First-principles data

Task: estimate the r²SCAN+U result for Ba₂MnP₂O₈ in P2₁/c, #14.
Answer: net moment 0.00 μB/atom

Task: estimate the r2SCAN meta-GGA result for TaCu₂LaBa₂O₈ in P4/mmm, #123.
Answer: net moment 0.00 μB/atom